| Compound | Symmetry | System | Theory | Remark | γ_surf [J m-2] |
|---|---|---|---|---|---|
| (1 1 -1)-oriented TiV2O7 surface | #5 | - | r²SCAN | may be polar | 0.66 |
| (1 1 2)-oriented BaLa24As23 surface | #139 | - | r2SCAN+rVV10 | - | 0.92 |
| (1 1 0)-oriented cubic Sm2O3 surface | - | - | r²SCAN | - | 1.23 |
| (0 0 1)-oriented Hf3TeS surface | #129 | - | r2SCAN+D4 | - | 0.17 |
| (20-21)-oriented CaMn2As2 surface | #164 | - | r²SCAN | - | 0.89 |
| (1 1 -1)-oriented ZrSnO4 surface | #13 | - | GGA-PBEsol | - | 1.22 |
| KLaTa2O7 | P4122 | (101) surface | GGA-PBEsol | - | 1.19 |
| AlTa3N4 | P63/mmc | (10-12) surface | r²SCAN | - | 3.09 |